Simulation summary

| Crystal | Symmetry | Theory | Bulk modulus [GPa] |
|---|---|---|---|
| PuAl | P4/mmm | GGA-PBEsol | 59 |